{"formula": "NiMg4Sr", "sg": "#51", "xc": "r2SCAN meta-GGA", "E_f [eV/atom]": -0.07}
{"formula": "W2Ti2C3", "sg": "#12", "xc": "r2SCAN meta-GGA", "E_f [eV/atom]": -0.58}
{"formula": "C7H14O6", "sg": "#5", "xc": "r2SCAN+rVV10", "E_f [eV/atom]": -0.52}
{"formula": "PuCe6O12", "sg": "#148", "xc": "r2SCAN+U", "E_f [eV/atom]": -3.80}